Compound; Case; Method; Remark; Energy relative to AbbA BaCbA stacking [meV per unit cell]; Interlayer spacing between the facing atomic planes [Å]
antiparallel bilayer of Bi2Se3 on InSe midway between AbbA BaCbA and AbbA CbAcB stacking; stacking listed bottom to top, anions in uppercase, layers strained to a common in-plane lattice constant; rev-vdW-DF2; "not checked against measurements; sensitive to the choice of valence shells"; 12.91; 3.039